Computed values

AuAg5In2 (Pbam), cadmium substituting for silver (site 3 of 3), site fraction 1/20 by r²SCAN → substitution energy 0.1 eV
pyrite-type PbO2, indium substituting for lead, site fraction 1/8 by N12 → net spin magnetisation per cell 1.031 μB, maximum site-projected spin moment 0.097 μB
Sc2ZnGa, (110) thin film, around 9 angstroms thick, outermost gallium swapped out for aluminum by WC → electron work function 3.8 eV
BaCeN2 (P63/mmc), (11-20) surface, 3.6 Å film by HISS → EA 1.0 eV
K2NaIrCl6 (I4/m), neutral interstitial hydrogen atom, supercell size: 30 atoms by optB88-vdW → net spin magnetisation per cell 1 μB, maximum site-projected spin moment 0.480 μB
Ag5Cu3 (Cm), neutral silver vacancy (site 2 of 4), 32-atom host supercell, Cu-rich regime by PET-OMAD-S (machine-learned potential) → defect formation energy 1.2 eV
CuIn2Bi2 (C2/c), neutral indium antisite on the bismuth site, supercell size: 30 atoms by r²SCAN (remark: doubtful: the result may have an error that comes from the set-up or the analysis) → mean radial displacement of the defect's first coordination shell (positive outward) 0.010 Å
LaIrSb (P-62m), (10-10) surface, 6.5 Å film by optB88-vdW (remark: doubtful: it includes the strain energy of another functional's geometry) → surface energy σ 1.2 J m⁻²